{"compound": "ytterbium iron sulfide Yb₂FeS₄", "space_group": "Fd3̄m, no. 227", "method": "DFT-r2SCAN", "average Bader volume of Yb [Å^3]": 14.7, "average Bader volume of Fe [Å^3]": 12.9, "average Bader volume of S [Å^3]": 29.2}